1. Nb7Sn (space group I4/mmm, tetragonal), biaxial ε_∥ = +2.4%, (110) plane: GFN1-xTB (tight binding) E_strain 6.325 meV per atom, mean in-plane stress σ_∥ (positive = tensile) 2.219 GPa
2. BiGa2Ir4Nb4Sb (space group I-4, tetragonal), sheared by +4.5% between the [110] and [001] axes: CHGNet 0.3.0 (machine-learned potential) E_strain 2.059 meV per atom, shearing stress (τ) 0.702 GPa